Computed values

Ag3 Al4 Ga1 La2 (P-4m2), Al_La[0] defect, calculated in a cell of 30 atoms
functional: r2SCAN meta-GGA
density of electronic states g(E) within roughly 0.4 eV on either side of the Fermi level: 0.415 states/eV per atom

Rb2SiH5F (I4mm)
functional: DFT (PBEsol)
remark: without LO-TO splitting
highest Γ-point phonon frequency: 1775 cm-1

In6 Mg6 Sr1 (C2/m), V_Mg[0] defect (site 2 of 2), 26-atom supercell, elemental reference states
functional: DFT (PBEsol)
formation energy E_f: 0.69 eV

Ge2 Sr1 (R-3m)
functional: HSE06 hybrid DFT
calculated HOMO-LUMO energy gap ΔE_HL: 0.000 eV

Mg1 Te3 Zn2 (Cc)
functional: HSE06 hybrid DFT
calculated maximum gap around the Fermi energy: 2.476 eV
calculated HOMO-LUMO energy gap ΔE_HL: 2.476 eV

Na10AsPO8Te2 (P-4m2)
functional: HISS
electron effective mass: 0.38 m₀

In2 O6 Sn1 Sr1 (R3), V_In[0] defect (site 2 of 2), 40-atom supercell, elemental reference states
functional: SevenNet-l3i5 (machine-learned potential)
formation energy E_f: 6.63 eV

La3Pd2Sn4 (C2/m), (010) surface, 9.4 Å film
functional: r2SCAN meta-GGA
average nearest-neighbour interatomic distance: 2.823 Å
film thickness t from the outermost nuclear positions: 7.333 Å
smallest interatomic separation: 2.625 Å

Gd2Te3 (Pnma), (100) surface, 11.9 Å film
functional: DFT (PBEsol)
surface formation energy: 0.49 J/m2

Fe1 Mg1 Pt1 Rh1 (F-43m)
functional: HISS
net magnetic moment μ: 1.25 μB/atom

Nb2CN (Cmc21)
functional: r2SCAN+SOC
density of electronic states g(E) within roughly 0.4 eV on either side of the Fermi level: 0.508 states/eV per atom

Co2 Fe7 (P-3m1), (10-10) face, 13.7 Å slab
functional: MEAM (force field)
surface formation energy: 2.50 J/m2

Co2 Ga8 Mn1 (Cmmm), (110) face, 19.2 Å slab
functional: r2SCAN meta-GGA
net magnetic moment μ: 0.29 μB/atom

Be1 Br3 Cs1 (Cmc21), Se_Br defect (next to 2 Be), substitution level 1/18
functional: DSH
remark: doubtful
calculated maximum gap around the Fermi energy: 3.885 eV

As2 Sc6 Se1 Te3 (P-1), Cl_Te defect (site 1 of 2), substitution level 1/9
functional: r2SCAN+SOC
density of electronic states g(E) within roughly 0.4 eV on either side of the Fermi level: 0.512 states/eV per atom

Bi4 Hf5 (I4/m), (001) face, 7.6 Å slab
functional: BEEF-vdW
remark: doubtful: it includes the strain energy of another functional's geometry
surface formation energy: 1.20 J/m2